CaTaN₂ (space group P6₃/mmc); r²SCAN; maximum local moment m_max: 0.21 μ_B; saturation magnetisation μ_0M_s: 0.14 T; abs(P(EF)): 33 %; energetic preference for ferromagnetism over the lowest-lying alternative ordering: 3 meV per magnetic atom